First-principles data

## Ba₆Pt₂PdAu (space group R3, No. 146), Ni_Pt (site 1 of 2), site fraction 1/6
r²SCAN+rVV10 results
mean density of states in a window of roughly ±0.4 eV centred on EF: 0.592 states/eV per atom

## MgSc₃Ru₂ (space group P4/mmm, No. 123), Pt_Ru, site fraction 1/8
DFT-PBEsol results
mean density of states in a window of roughly ±0.4 eV centred on EF: 0.533 states/eV per atom

## In₂Al₂N₃Sb (space group Pm, No. 6), O_N (site 3 of 6), site fraction 1/12
DFT-PBEsol results
mean density of states in a window of roughly ±0.4 eV centred on EF: 0.146 states/eV per atom

## La₂Pt₃Sn (space group P6₃/mmc, No. 194), Sb_Sn, site fraction 1/6
DFT-PBEsol results
mean density of states in a window of roughly ±0.4 eV centred on EF: 0.691 states/eV per atom

## Ag4SnBi (space group F-43m), In substituting for Bi, 1 in 4
DFT-PBEsol results
mean density of states in a window of roughly ±0.4 eV centred on EF: 0.310 states/eV per atom

## Sr₂CaIr (space group Pnma, No. 62)
DFT-r2SCAN results
mean density of states in a window of roughly ±0.4 eV centred on EF: 0.531 states/eV per atom

## Ca2Ru2O7 (space group I41/amd), F substituting for O (next to 2 Ru), 1 in 28
MS1 results
mean density of states in a window of roughly ±0.4 eV centred on EF: 0.624 states/eV per atom

## Mg₄PdPtH₈ (space group Cmmm, No. 65)
DFT (LDA) results
mean density of states in a window of roughly ±0.4 eV centred on EF: 0.099 states/eV per atom